| Compound | Space group | Theory | Remark | Enthalpy of formation [eV atom⁻¹] | expt. |
|---|---|---|---|---|---|
| Sr2Rb2AsSb | P4mm, tetragonal | HSE06 | - | -0.87 | - |
| CuAgPS4 | I-4, tetragonal | HSE06 | - | -0.21 | - |
| Mo2AsP | Pmn21 | r2SCAN+SOC | - | -0.44 | - |
| Al3Zn2Sn | P4/mmm | PET-MAD-S 1.6 (machine-learned potential) | - | 0.15 | - |
| LaSc2Ga3 intermetallic | P4/mmm, tetragonal | GGA-PBEsol | - | -0.62 | - |
| HfZr4Zn intermetallic | P4/mmm, tetragonal | r²SCAN | - | -0.07 | - |
| Co2AuCu | P4/mmm | r²SCAN | - | 0.16 | - |
| ZnAsSe2S | P-1, triclinic | LDA | doubtful: it includes the strain energy of another functional's geometry | -0.19 | - |
| yttrium indium fluoride YInF6 | Fm-3m, cubic | MS-B86bl | - | -3.19 | - |
| potassium silicide | P3m1, trigonal | HSE06+D3(BJ) | doubtful: it includes the strain energy of another functional's geometry | 0.07 | - |
| Rh4As4SO3 | Cm | HSE06 | - | -0.87 | - |
| V2IrCu | P4/mmm | HSE06 | - | -0.16 | - |
| vanadium rhenium tungsten phosphide V3ReW2P6 | P-31m, trigonal | RPA@r2SCAN | - | -0.60 | - |
| Mn2CrSn | F-43m | optB88-vdW | doubtful | 0.27 | - |
| niobium phosphide | Cmcm, orthorhombic | GGA-PBEsol | - | -0.88 | - |
| cesium lithium magnesium sulfide CsLiMgS2 | C2/m, monoclinic | GGA-PBEsol | - | -1.40 | - |
| CaPt3Ga4 intermetallic | P4/mmm, tetragonal | LDA | - | -0.73 | - |
| AlGa4Sb3As2 | Imm2, orthorhombic | r2SCAN+D4 | doubtful: it includes the strain energy of another functional's geometry | -0.28 | - |
| LaAgCdP2 | P3m1 | GGA-PBEsol | - | -0.72 | - |
| AuGeP | P3m1, trigonal | RPA@r2SCAN | doubtful: it includes the strain energy of another functional's geometry | 0.20 | - |
| barium calcium sulfide Ba2CaS3 | P-3m1, trigonal | GGA-PBEsol | - | -2.13 | - |
| hafnium titanium tin carbide HfTiSn2C4 | P3m1, trigonal | vdW-DF-cx | - | 0.32 | - |
| Ca3Zn2Ga intermetallic | P4/mmm, tetragonal | WC | - | -0.29 | - |
| Sc7GaN8 | Cmmm | GGA-PBEsol | - | -1.80 | - |
| potassium cadmium tin sulfide K2CdSnS4 | C2, monoclinic | PET-OMAD-S+D3(BJ) (machine-learned potential) | - | -0.96 | - |
| Ti6GaSi | P-6m2 | GGA-PBEsol | - | -0.44 | - |
| AgHg2Cu3 intermetallic | P-3m1, trigonal | r²SCAN | - | 0.15 | - |
| WMoSn intermetallic | I4/mmm, tetragonal | SevenNet-0 (machine-learned potential) | doubtful: it relaxed to a cell whose proportions differ from the given one's by over 8% | 0.06 | - |
| Li2LaBiSe3S | Pm | GGA-PBEsol | - | -1.25 | - |
| SnGaAl3As2Se | Cm, monoclinic | GGA-PBEsol | - | -0.29 | - |
| In6N2P2SbAs | P1, triclinic | vdW-DF-cx | doubtful: it includes the strain energy of another functional's geometry | 0.02 | - |
| WC | Cmcm | HSE06 | - | 0.41 | WC (hexagonal, P-6m2): formation enthalpy = -9.1 kcal/mol |